Calculated properties

- tetragonal LaScTaNbO₈ (No. 82): DFT (PBE) (remark: doubtful: the cell and its end members may not have kept one structure) mixing energy relative to LaScNb₂O₈ and LaScTa₂O₈ in the I4̄ structure 1.318 meV per atom